Calculated properties

According to HSE06, Fe2O3 (iron sesquioxide) (space group C2/m, #12) has a magnetization M of 0.50 Bohr magnetons per atom. Measurements on Fe2O3 (maghemite (γ)) find a saturation moment per atom of 0.5 μB.

According to r2SCAN, Ag1 Au1 O2 Pt1 (space group P2/m, #10) (remark: the magnetic order is undecided) has a magnetization M of 0.04 Bohr magnetons per atom.

According to r2SCAN+rVV10, CuPtSe2 (space group C2/m) has a ΔEf of -0.21 eV atom⁻¹.

At the r2SCAN+U level, Mn2 O5 W1 (space group P-1, #2) shows a maximum on-site magnetic moment of 4.11 μB, a saturation magnetization of 0.00 T and an energy advantage of parallel spin alignment over the best alternative arrangement of -5 meV per magnetic atom.

According to r2SCAN+rVV10, As2 In1 Ru1 (space group Cmmm, #65) has a theoretical density of 7.79 g/cc, a decomposition energy (negative if stable) of 342 meV atom⁻¹, a cohesive energy per atom of 3.92 eV atom⁻¹ and a D(EF) of 0.29 per eV per atom.

According to r2SCAN, a (111)-oriented Be2 Ir1 Mn1 surface (space group Fm-3m, #225) has an electron work function of 4.03 eV.

According to r2SCAN, the (001) surface of FePd6AlB (space group P4) has a surface energy σ of 1.66 J m⁻².

According to r2SCAN+rVV10, ordered Rb2Ge1.5Si0.5Te3 (space group P2_1, #4) (spin-paired calculation) has a calculated electronic band gap of 1.72 eV.